Q: What does ωB97M-V/SMD//B3LYP-D4 give for the attack of H3PO4(aq) that breaks the Si–N bond of SiF3-N(SiH3)2 (a cluster representing silicon nitride) (4 additional explicit water molecules, 1 M etchant, associative mechanism) (remark: this method missed its lab check)?
A: The electronic energy of the product complex relative to the separated reactants is -78.7 kJ/mol.

Q: What does ωB97M-V/SMD//B3LYP-D4 give for Sn-N scission by HF2⁻ at an oxidized Sn nitride surface (aqueous, cluster model Sn(OH)3-NHSn(OH)3) (explicit solvation by 3 further H2O, 1 mol dm⁻³ etchant, mechanism in which the metal first coordinates the new ligand) (remark: this method missed its lab check; includes the metal's uptake of water; the metal may hold too few waters; forms with a further bridge, which can be much lower, were left out)?
A: The electronic energy of the product complex relative to the separated reactants is -264.2 kJ/mol.

Q: What does ωB97M-V/SMD//B3LYP-D4 give for aqueous Al-O scission with H2O2 as the etching species (no O-O cleavage, Al(OH)F(H2O)-OAl(OH)2(H2O) cluster for Al2O3) (explicit solvation by 3 further H2O, 1 mol dm⁻³ etchant, mechanism in which the metal first coordinates the new ligand) (remark: this method missed its lab check; includes the metal's uptake of water; the metal may hold too few waters; forms with a further bridge, which can be much lower, were left out)?
A: The electronic energy of the product complex relative to the separated reactants is -76.1 kJ/mol.

Task: estimate the ωB97M-V/SMD//B3LYP-D4 result for hydrolytic cleavage of the silicon–tin bond of the SiGeSn model compound SiF3-SnH3 by H2O in an aqueous medium (microsolvated by 3 additional waters, in pure water, associative channel) (remark: this method missed its lab check).
Answer: electronic energy of the product complex relative to the separated reactants -96.5 kJ/mol

Task: estimate the ωB97M-V/SMD//B3LYP-D4 result for hydrolytic cleavage of the tin–oxygen bond of the SnO2 model compound Sn(OH)3-OSn(OH)3 by H2O in an aqueous medium (hydrolytic cleavage in neat water with 3 additional explicit waters) (remark: this method missed its lab check; includes the metal's uptake of water; the metal may hold too few waters; forms with a further bridge, which can be much lower, were left out).
Answer: electronic energy of the product complex relative to the separated reactants -122.4 kJ/mol

Q: What does ωB97M-V/SMD//B3LYP-D4 give for the wet-etch step in which H3PO4 in water breaks the Al-N bond of the AlN cluster model AlCl2(H2O)-NH2 (explicit solvation by 3 further H2O, 1 mol dm⁻³ etchant, mechanism in which the metal first coordinates the new ligand) (remark: this method missed its lab check; includes the metal's uptake of water; the metal may hold too few waters)?
A: The electronic energy of the product complex relative to the separated reactants is -107.3 kJ/mol.

Q: What does ωB97M-V/SMD//B3LYP-D4 give for Si–N bond scission by aqueous HF/HCl in the SiN_x model cluster Si(NH2)2(OH)-N(SiH3)2 (3 additional explicit water molecules, 1 M preassociated etchant, associative pathway) (remark: this method missed its lab check)?
A: The electronic energy of the product complex relative to the separated reactants is -221.6 kJ/mol.